{"compound": "free-standing 2H-MoSe2 monolayer with Ga at the Mo site", "method": "HSE06 hybrid DFT", "remark": "such values missed their lab check", "(0/−) level relative to the valence band maximum [eV]": 1.16, "(0/−) level's depth below the conduction band minimum [eV]": 0.81, "(0/-1) charge transition level relative to the vacuum level [eV]": -4.56}
{"compound": "bare β-Si3N4(0001)", "system": "I atom (bonded to Si, and to Si of the surface; one of 2 alike) of intact adsorbed SiH2I2, coverage 0.67 per nm²", "method": "PBEsol ΔSCF on r2SCAN+rVV10 geometries", "remark": "its lab check passed, but had no case like this; the surface is metastable, as it has a lower form; at best metastable, as a reacted form is lower", "I 3d5/2 binding energy (referenced to the vacuum level of the adsorbate-free surface, calibrated to one measured line) [eV]": 626.95}
{"compound": "Si-I", "system": "indium on a lattice site next to iron in an interstitial position (In(Si)–Fe(i)), net spin 4 μB at charge +1 and 3 μB at charge 0", "method": "HSE06 hybrid DFT", "remark": "such energies were too low in their lab check", "vertical PL energy, conduction band electron captured by the defect at q = +1 [eV]": 0.90, "vertical optical ionization energy, electron to the conduction band, initial charge state 0 [eV]": 1.05, "vertical optical emission energy, defect to valence band, charge 0 before capture [eV]": 0.09, "vertical hole photoionization energy of the defect in charge state +1 [eV]": 0.24}
{"compound": "amorphous Ga-Zn oxide (Ga:Zn = 1:1)", "system": "O atom (bonded to 2 Ga and 1 Zn at 1.82 to 2.05 Å), defect-free, quenched sample 5", "method": "HSE06 on r2SCAN geometries", "remark": "such values missed their lab check; a learned potential made the glass", "¹⁷O NMR quadrupolar coupling parameter C_Q [MHz]": 5.65}
{"compound": "zinc-blende SiGe", "system": "gallium replacing silicon next to phosphorus replacing germanium (Ga(Si)–P(Ge)), an ordered alloy, charge 0, atom: Ga with 3 Ge at 2.42 to 2.43 Å and 1 P at 2.44 Å, part of the defect", "method": "r2SCAN ΔSCF", "remark": "such values missed their lab check, which had only other elements; one k-point can split like atoms by about 0.3 eV", "Ga 2p core-level binding energy shift relative to substitutional Ga on the Si site in charge state -1 [eV]": 0.66, "initial-state component of the Ga 2p XPS chemical shift, referenced to gallium substituting for silicon in the -1 charge state [eV]": 0.58, "final-state component of the Ga 2p CLS (vs. Ga_Si with q = -1) [eV]": 0.08}
{"compound": "surface of dried amorphous SiO2, with exposed Si atoms under strain and 1.4 free OH per square nanometre", "system": "C atom (bonded to 2 H, C and Al; one of 3 alike) of intact adsorbed AlEt3, coverage 0.69 per nm²", "method": "PBEsol ΔSCF on r2SCAN+rVV10 geometries", "remark": "not checked against measurements; one small patch, and a learned potential made the glass; the surface is metastable, as it has a lower form; at best metastable, as a reacted form is lower", "C 1s binding energy shift relative to C bonded to 2 H, C and Al in gas-phase triethylaluminum [eV]": -1.17}
{"compound": "amorphous In-Ga oxide (In:Ga = 1:2)", "system": "O atom (neighbours Ga at 1.82 Å (which has 4 O), Ga at 1.91 Å (5 O), In at 2.12 Å (6 O)), defect-free, quenched sample 6, 1 eV broadening, energy scale calibrated to ZnO's measured peak", "method": "LAK with a full core hole on r2SCAN geometries", "remark": "not checked against measurements; a learned potential made the glass", "O K-edge absorption cross section at the 1st of 3 peaks [Mb]": 0.78, "O K-edge XAS peak cross-section (peak 2 of 3) [Mb]": 0.98, "σ_abs at the 3rd of 3 O K-edge peaks [Mb]": 0.65}
{"compound": "MgO", "space_group": "Fm-3m", "system": "F on O's site next to Ti on Mg's site, charge 0, spin 3/2, about Cs symmetry", "method": "PBEsol on HSE06 geometries", "integrated spin density summed over all F sites [electrons]": 0.11, "integrated spin density summed over all Mg sites [electrons]": 0.43, "integrated spin density summed over all O sites [electrons]": 0.48, "integrated spin density summed over all Ti sites [electrons]": 1.98}
{"compound": "interstitial H at the (011) twin boundary in C54 TiSi2", "system": "one solute atom per 1.13 nm², with a the shortest axis and c the longest", "method": "r2SCAN meta-GGA", "remark": "not checked against measurements; the fracture surfaces are metastable; may depend strongly on the coverage", "Rice-Wang change in cleavage work per impurity atom (negative when embrittling), impurity left in place on cleavage [eV]": -0.64, "segregation-induced change in ideal work of fracture per unit area, solute staying at its as-cleaved site [J/m2]": -0.09, "ΔE_seg,FS of an interstitial solute from bulk TiSi2, no solute repositioning after cleavage (negative if bound) [eV]": -1.09}
{"compound": "rhombohedral LaAlO3", "space_group": "R-3c", "system": "N on O's site next to a vacancy of O, charge +1", "method": "r2SCAN meta-GGA", "Bader atomic charge at a single La site (distance to defect centre: 3.6 Å) [e]": 2.12, "Bader atomic charge at a single O site (distance to defect centre: 3.8 Å) [e]": -1.57, "Bader atomic charge at a single O site (distance to defect centre: 4.9 Å) [e]": -1.58}
{"compound": "breaking of the Sc-N bond in a cluster model of ScN, Sc(OH)2(H2O)-NHSc(OH)2(H2O), on reaction with H3PO4 in the aqueous phase", "system": "3 further explicit waters, etchant at 1 mol/L, a path on which the metal first binds the new group", "method": "ωB97M-V/SMD//B3LYP-D4", "remark": "this method missed its lab check; includes the metal's uptake of water; the metal may hold too few waters; forms with a further bridge, which can be much lower, were left out", "G_rel of the reactant complex (RC) at 25 °C, with the infinitely separated reactants set to zero [kJ/mol]": -118.6, "Gibbs free energy of the first transition state (Sc-O bond formation) relative to the separated reactants at 25 °C [kJ/mol]": -104.3, "relative Gibbs energy ΔG of the intermediate (bond uncleaved, incoming non-water group bound to the metal, 25 °C, separated reactants as zero) [kJ/mol]": -156.1, "Gibbs free energy of TS2 (Sc–N bond cleavage with H transfer) relative to the separated reactants at 25 °C [kJ/mol]": -96.0}
{"compound": "amorphous Sc2O3", "system": "one Ar atom, at one cell's bottleneck, in a ring of 4 Sc and 4 O atoms, centred 1.98 Å from the nearest atom of the undisturbed glass, closest contact Ar to O 2.38 Å", "method": "rev-vdW-DF2 on r2SCAN+rVV10 geometries", "remark": "not checked against measurements; a learned potential made the glass; bonds of the glass change; a lower path may be missing", "permeation barrier (highest point on the lowest-barrier path through the glass, relative to the free gas) [eV]": 5.25, "migration barrier from the lowest-energy site to the highest saddle point on the most favorable path through the glass [eV]": 3.13}
{"compound": "Si2N2O", "system": "recoiling Si atom, sinoite structure, axes c < b < a, bonded to 3 N and 1 O, 200-atom cell at 0 K, kicked along [-1 -0.34 0.94], 36° from pointing at a bonded neighbour, on a line that passes 0.9 Å from the N atom 3.8 Å ahead, one trajectory after a recoil of 32.6 eV", "method": "HSE06 on r2SCAN geometries", "remark": "not checked against measurements; run without spin, though a magnetic state lies lower", "stored energy of the relaxed damage [eV]": 16.76}
{"compound": "wz-ZnO with Al and compensating vacancies on 4.17% and 2.08% of the cation lattice sites, respectively", "system": "stress-free, one quasi-random Zn45Al2O48 cell", "method": "HSE06 on r2SCAN+rVV10 geometries", "remark": "this method missed its lab check", "theoretical band gap (counting any defect levels) [eV]": 2.30}
{"compound": "P63mc GaN containing 2.7×10²¹ cm⁻³ of Zr_Ga substitutional defects (6.25% of Ga sites)", "system": "periodic array of neutral dopants, at the undoped r2SCAN lattice, no spin-orbit coupling", "method": "HSE06 on r2SCAN geometries", "remark": "not checked against measurements; dopant states pin the Fermi level, so the carrier count is an estimate", "mean energy of the second-lowest majority-spin Zr d level in the conduction band above the valence band edge [eV]": 5.30, "bottom of the second-lowest majority-spin Zr d level in the conduction band above the valence band edge [eV]": 5.16, "upper edge of the second-lowest majority-spin Zr d resonance in the conduction band relative to the VBM [eV]": 5.39, "occupancy of the second-lowest spin-majority Zr d band inside the conduction band [%]": 0.0, "fraction on the zirconium atom of the second-lowest majority-spin Zr d level in the conduction band [%]": 50}
{"compound": "gaseous Re(OH)2", "system": "name: dihydroxorhenium", "method": "binary-encounter-Bethe (BEB) theory on G0W0 levels//ωB97X-D3(BJ)", "remark": "not checked against measurements; a ground state's spin is unsure", "electron-impact ionization rate constant (Maxwellian EEDF, T_e = 2 eV) [m³/s]": 7e-16, "electron-impact ionization rate constant (Maxwellian EEDF, T_e = 3 eV) [m³/s]": 4e-15, "electron-impact ionization rate constant (Maxwellian EEDF, T_e = 5 eV) [m³/s]": 2e-14, "electron-impact ionization rate constant (Maxwellian EEDF, T_e = 10 eV) [m³/s]": 8.5e-14}
{"compound": "amorphous In-Ga-Zn oxide (In:Ga:Zn = 5:1:3)", "system": "In atom (bonded to 6 O; 2.62 Å from the defect) at interstitial H (charge +1; as a hydroxyl; nearest metals Ga at 2.5 Å, In at 2.6 Å, In at 2.6 Å, In at 2.9 Å and In at 3.1 Å)", "method": "LAK on r2SCAN geometries", "remark": "such values missed their lab check, which had only other elements; a learned potential made the glass", "¹¹⁵In nuclear quadrupole coupling constant (C_Q) [MHz]": -179}
{"compound": "diamond-cubic Ge", "space_group": "Fd-3m, #227", "system": "tin on a lattice site next to hydrogen in an interstitial position (Sn(Ge)–H(i)), at the measured lattice, charge 0, spin 1/2, about C3v symmetry, nucleus: Ge with 4 Ge at 2.45 Å, 6.26 Å from the atom with the most spin, mean of 3 alike", "method": "HSE06 hybrid DFT", "remark": "this charge is never the stable one; sensitive to the k-mesh; the isotropic part lacks core polarization", "isotropic hyperfine coupling A_iso of the ⁷³Ge nucleus [MHz]": -5.43, "⁷³Ge anisotropic hf coupling A_aniso (A∥ = A_iso + 2A_aniso) [MHz]": -0.66}
{"compound": "Y- and Cl-doped o-Hf0.5Zr0.5O2 (Pca2₁), Y on 6.25% of cation sites and Cl on 3.12% of anion sites", "system": "stress-free, one quasi-random Hf15Zr15Y2O62Cl2 cell, single domain, axis 1 the long one and 3 along the polarization as counted from fluorite", "method": "r2SCAN+rVV10", "clamped-ion piezoelectric coefficient e33 [C m⁻²]": 0.59, "relaxed-ion minus clamped-ion piezoelectric constant e33 [C m⁻²]": -2.20, "clamped-ion elastic modulus C33 [GPa]": 415}
{"compound": "a-SnO2", "system": "one H2 molecule, at one cell's bottleneck, in a ring of 4 Sn and 4 O atoms, centred 1.6 Å from the nearest atom of the undisturbed glass, closest contact H to O 1.79 Å, at the transition state", "method": "r2SCAN+rVV10", "remark": "a learned potential made the glass; for the intact gas, which may also react with the glass", "net molecular charge (Bader) [e]": 0.04, "intramolecular bond length [Å]": 0.749, "max. glass-atom displacement [Å]": 0.43, "strain energy E_strain of the host glass [eV]": 0.90}
{"compound": "rutile GeO2", "space_group": "P42/mnm", "system": "Ga on Ge's site next to Si on Ge's site, charge +1, spin 1, about Cs symmetry", "method": "DD-PBE0 on HSE06 geometries", "integrated spin density summed over all Ga sites [electrons]": -0.01, "integrated spin density summed over all Ge sites [electrons]": -0.03, "integrated spin density summed over all O sites [electrons]": 2.05, "integrated spin density summed over all Si sites [electrons]": -0.01}
{"compound": "amorphous In-Ga oxide (In:Ga = 3:1)", "system": "Ga atom (bonded to 4 O; 2.95 Å from the defect) at an O vacancy with one H 2.6 Å away (charge -1; as H on metal; the missing O was bonded to 3 In; the metals nearest to the vacant site are In at 1.6 Å, In at 2.2 Å, In at 2.5 Å, In at 2.8 Å and Ga at 3.0 Å)", "method": "r2SCAN meta-GGA", "remark": "not checked against measurements; a learned potential made the glass; it may ionize in a larger cell; metals trap two of the electrons, and in HSE06 such forms are almost never as stable as charge +1; without the cell's charged background, about 0.2 eV higher per unit of positive charge; with the core hole its sign may differ", "Ga 1s binding energy shift in the initial-state approximation, relative to the Ga mean in the pristine film [eV]": 0.03, "initial-state ΔBE(Ga 1s) vs. the same atom without the defect [eV]": -0.02}
{"compound": "the aqueous equilibrium [Hf(H3SiO4)(OH)5]²⁻ + H4SiO4 ⇌ [Hf(H3SiO4)2(OH)4]²⁻ + H2O", "system": "ligand, in any protonation state: silicate", "method": "r2SCAN-D4/SMD//B3LYP-D4 with no outer waters", "remark": "not checked against measurements, and ωB97M-V/SMD's mean absolute error on binding constants is 9.3 log units", "log_10 K (25 °C)": 7.6}
{"compound": "pristine wurtzite ZnO(10-10)", "system": "C atom (bonded to 2 H, C and S) of intact adsorbed EtSH, coverage 0.75 per nm²", "method": "HSE06 ΔSCF on r2SCAN+rVV10 geometries", "remark": "not checked against measurements; at best metastable, as a reacted form is lower", "carbon 1s core-level binding energy shift relative to C with 2 H, C and S neighbours in gaseous EtSH [eV]": -0.22}